Task: estimate the r²SCAN+rVV10 result for the reaction Si-O + H2O → Si-OH + H-O of one molecule with one Si-O bond in SiO₂ in a low-density amorphous state (attack at Si 4-fold coordinated by O, leaving O 2-fold coordinated by Si with a 160° bond angle, one 1.63 Å bond chosen for low TS and product energies) (remark: barely checked against measurements; the glass is a bond-switching model; probably about 0.2 eV too low, to judge by coupled cluster on molecules).
Answer: saddle-point energy (isolated molecule + pristine glass taken as zero) 0.46 eV and activation energy E_a from the lowest-energy pre-reaction state at the bond 1.02 eV